Calculated properties

crystal	symmetry	case	functional	remark	formation energy [eV]
SrCa2LaNi	P4/mmm, #123	neutral nickel vacancy (V(Ni)), 30-atom supercell, elemental reference states	GGA-PBEsol	-	0.58
SrIrZnGa	R3m, #160	neutral strontium vacancy (V(Sr)), 32-atom supercell, elemental reference states	GAM	doubtful: it includes the strain energy of another functional's geometry	1.48
AuSb2F12	P-1	neutral F vacancy (site 4 of 6), 30-atom cell, from the pure elements	HSE06+D3(BJ)	doubtful: it includes the strain energy of another functional's geometry	2.18
KOsF6	R-3, #148	neutral fluorine vacancy (V(F)), 24-atom supercell, elemental reference states	BEEF-vdW	-	4.25